* YAgOSe (space group No. 166): DFT-PBEsol energy of formation -1.9 eV/atom
* NaLiSn₂I₆ (space group No. 146): DFT-PBEsol energy of formation -1.0 eV/atom
* Pb₂ZnSeS₂ (space group No. 15): MACE-MPA-0 (machine-learned potential) energy of formation -0.5 eV/atom
* CsRbGeF₄Br₂ (space group No. 119): DFT-HSE06 energy of formation -2.3 eV/atom
* NaZnCdGaO₄ (space group No. 82): DFT-HSE06 energy of formation -1.6 eV/atom
* Sr2CuO4 (space group I4/mmm): DFT-HSE06 energy of formation -1.7 eV/atom
* ordered Sn₀.₂Ge₀.₁Si₀.₇ (space group No. 44): SCAN+rVV10 (remark: doubtful: it includes the strain energy of another functional's geometry) energy of formation 0.1 eV/atom
* CsTlCu₂Br₄ (space group No. 23): DFT-HSE06 (remark: doubtful: it relaxed to a cell whose proportions differ from the given one's by over 8%) energy of formation -1.0 eV/atom